We ran r2SCAN with a full core hole on an O atom (of a hydroxyl; neighbours Ga at 1.84 Å (which has 4 O), Zn at 2.02 Å (5 O); H at 0.983 Å; 0.98 Å from the defect) at interstitial H (charge +1; as a hydroxyl; nearest metals Ga at 2.4 Å, Zn at 2.5 Å, In at 2.9 Å, Zn at 3.0 Å and Ga at 3.3 Å) in amorphous InGaZnO4 (cooled at 3 K/ps) (1 eV broadening, energy scale calibrated to ZnO's measured peak) (remark: such values missed their lab check; a learned potential made the glass) and found that its rising-edge energy at 0.25 Mb in the O K-edge absorption spectrum is 533.95 eV, its center of gravity of the O K-edge absorption from 528 to 548 eV is 539.63 eV, its O K-edge XAS peak position (1st of 2 peaks) is 537.0 eV and its O K-edge NEXAFS peak energy (2nd peak out of 2) is 545.2 eV.